Computed values

1. orthorhombic Ca₃BaO₄ (No. 65): TM (remark: doubtful: it includes the strain energy of another functional's geometry) formation energy from the elements -2.9 eV/atom
2. tetragonal Ru₂CaSb₂ (No. 139): WC formation energy from the elements -0.3 eV/atom
3. tetragonal GaHg₂CuTe₄ (No. 121): r²SCAN formation energy from the elements -0.3 eV/atom
4. orthorhombic SrBa₃ (No. 25): HSE06 formation energy from the elements 0.0 eV/atom